DFT results

formula; space group; case; functional; remark; electron effective mass m* [m0]
Mn2GeBr6; C2/m, no. 12; -; vdW-DF-C09; doubtful: differences from other cells or methods may come from unequal k-meshes, smearings or other settings; 1.66
Sr2Te3Se3; Cm, no. 8; -; r2SCAN; -; 0.64
CsClF; I4/mmm; -; vdW-DF2; -; 1.96
BiSbSeTe2; R-3m, no. 166; 2D sheet, 3 layers; MS0; -; 0.09
In3AlGa2P6; Cm, no. 8; -; vdW-DF-C09; -; 0.11
Ag4Cl2IBr; I-4; -; PBEsol+D3(BJ); doubtful: it relaxed to a cell whose proportions differ from the given one's by over 8%; 0.22
Na2HOBr; P21/m, no. 11; -; r2SCAN+D4; -; 0.38
ZnHgSe2; Cm, no. 8; -; r2SCAN+SOC; -; 0.05
Ag2GeS3; Cc; -; r2SCAN; -; 0.16
Be4SO3; Imma, no. 74; -; PBEsol; -; 0.54
Ca2SnSiO6; C2/m; -; r2SCAN; -; 0.42
YTaN2O; Pmc21, no. 26; -; r2SCAN; doubtful; 1.03
KSnFI2; P21/m, no. 11; -; r2SCAN+D3(BJ); doubtful; 0.81
Sr5CaO6; C2/m, no. 12; -; PBEsol; doubtful; 0.51
Au2ZnAt4; I-42m, no. 121; -; r2SCAN; -; 0.07
In2SSe2; C2/m; sheet, 1 layer; rVV10; -; 0.20